Within LAK, kutnahorite (CaMnC2O6) is found to have a highest spin magnetic moment among all atomic sites of 4.572 μ_B. the Ir8Cu (100) surface (I4/mmm) (4.0 Å thick film) was studied in PBEsol, where its average DOS within approximately ±0.2 eV of the Fermi level equals 1.311 states/eV per atom. Within HSE06, the Ca3Pt4Si2 (010) surface (C2/m) (6.4 Å thick film) is found to have a computed band gap E_g of 0.00 eV. the KZnSb (11-20) surface (P-6m2) (6.7 Å thick film) was studied in GW (G0W0@r2SCAN), where its computed smallest direct gap equals 2.289 eV. AgCu3In (P-1) was studied in PBEsol, where its average DOS within approximately ±0.2 eV of the Fermi level equals 0.283 states/eV per atom, its isotropic shear modulus μ (Hill approximation) equals 34.46 GPa, its Hill-averaged Young's modulus equals 94.26 GPa, its Poisson's ratio from the Hill-averaged bulk and shear moduli equals 0.368, its aggregate compressional wave velocity V_P equals 4.171 km/s and its v_t (polycrystal) equals 1.908 km/s. Within PET-OMat-S (machine-learned potential), MgCuAgZn6 (Cm) is found to have a formation enthalpy of -0.04 eV/atom. Within HSE06, the MnCo3Al4 (110) surface (P4/mmm) (4.0 Å thick film) (remark: doubtful) is found to have a work function φ of 4.29 eV. IrNi2 (I4/mmm) was studied in r²SCAN, where its cell length a equals 2.630 angstrom, its unit cell dimension c equals 10.24 angstrom, its ρ equals 14.51 g/cm³, its mean nearest-neighbor separation equals 2.498 angstrom and its closest atom–atom distance equals 2.471 angstrom.